Calculated properties

crystal	symmetry	functional	remark	residual resistivity per at.% excess Ni in the dilute limit, with Ni_Si antisite defects [μΩ cm]	ρ0 per at.% excess Si (dilute limit, Ni vacancy, Wyckoff position 4c, nearest neighbour Si at 2.29 Å) [μΩ cm]
orthorhombic Ni2Si	Pnma	r²SCAN + defect scattering theory	not checked against measurements	18.8	30.0